- Mo₃Nb₂O₁₄ in P2₁/m: r²SCAN+U net magnetization 0.00 μ_B/atom
- CoCuSi₄ in R3̄m: r2SCAN net magnetization 0.00 μ_B/atom
- BiLa₄LuO₂₄V₆ in C2: r2SCAN net magnetization 0.00 μ_B/atom
- V3B7O13I in F-43c: r²SCAN+U (remark: the magnetic order is undecided) net magnetization 0.38 μ_B/atom
- Sc5Si6 in Cmmm: r2SCAN net magnetization 0.00 μ_B/atom
- Ba2Pt2Zn in I4/mmm: r2SCAN net magnetization 0.00 μ_B/atom
- O₁₁Ru₂Ti₃ in C2/c: r2SCAN net magnetization 0.00 μ_B/atom
- P₂Pd₂Rb in C2/c: r2SCAN net magnetization 0.00 μ_B/atom
- NaMg2Bi2 in C2/m: LDA net magnetization 0.00 μ_B/atom
- AlAs₃CdSi in P2₁: r2SCAN net magnetization 0.00 μ_B/atom
- Sc2Cd2O in P4/nmm: r²SCAN+rVV10 (remark: the magnetic order is undecided) net magnetization 0.05 μ_B/atom
- SrWMoO7 in P21/c: r2SCAN net magnetization 0.00 μ_B/atom